compound  case  theory  distance between the F and H atoms of the bond being broken [angstrom]  Mayer bond index of the breaking F···H bond  bond-forming Ru···F distance [angstrom]  Mayer bond index for the forming Ru-F bond  bond-forming Ru···H distance [angstrom]  Mayer bond index for the forming Ru-H bond
transition state of the gas-phase oxidative addition Ru(C2H5)Cp(CO) + HF → RuH(C2H5)CpF(CO)  singlet path  ωB97X-D3(BJ)  1.35  0.28  2.13  0.45  1.61  0.59